HSE06@PBE predicts that B1 LiH ((111) plane strained biaxially by -3%, remaining dimensions unchanged) has a theoretical lowest direct bandgap of 3.925 eV. GW (G₀W₀@PBE) predicts that Ga2AlAs2Sb (space group #8) (-2.25% axial strain in the [001] direction) has a theoretical lowest direct bandgap of 1.136 eV. r2SCAN predicts that cubic BaZrO3 has a theoretical lowest direct bandgap of 3.978 eV. Experimentally, it has a smallest direct gap of 5.3 eV (cubic perovskite, Γ-Γ). GW (G₀W₀@PBEsol) predicts that wurtzite Si0.5Ge0.5 has a theoretical lowest direct bandgap of 1.056 eV. GW (G₀W₀@PBE) gives 3C-SiC (space group #216) ((111) plane strained biaxially by +1%, remaining dimensions unchanged) a theoretical lowest direct bandgap of 5.497 eV. In the lab, unstrained SiC (cubic, F-43m) shows a smallest direct gap of 6.0 eV (300 K). RPBE predicts that ordered Cs0.75Rb0.25Cl (space group #65) ((001) biaxial strain, ε = -1%) has a theoretical lowest direct bandgap of 5.305 eV. PBE0@PBE gives PbMgS2 (space group #160) a theoretical lowest direct bandgap of 3.093 eV. HSE06 gives ordered Hg0.5Zn0.5S (space group #156) a theoretical lowest direct bandgap of 1.063 eV. PBEsol+D3(BJ) gives β-Si3N4 (space group #176) ((0001) plane strained biaxially by +1%, remaining dimensions unchanged) a theoretical lowest direct bandgap of 4.309 eV. As measured, unstrained Si3N4 (γ, spinel, Fd-3m) has a band gap of 5.05 eV. PBE0@PBE gives K2TeCl3I3 (space group #160) a theoretical lowest direct bandgap of 3.456 eV. PW91 predicts that ordered Si0.5Sn0.5 (space group #156) has a theoretical lowest direct bandgap of 0.286 eV. PBE0@PBE gives ordered Sn0.5Si0.5O2 (space group #216) (fixed GeSiO4 cell) a theoretical lowest direct bandgap of 6.903 eV.